Simulation summary

With DFT-r2SCAN, we obtain for SrCaIn2Al2Te8 (P422) a density of 4.874 g/cm³, a mean distance to the nearest neighbour of 2.787 Å, a lattice constant a of 8.319 Å, a lattice constant c of 7.051 Å and a mean distance from the Ca site to its 8 nearest neighbours of 3.429 Å.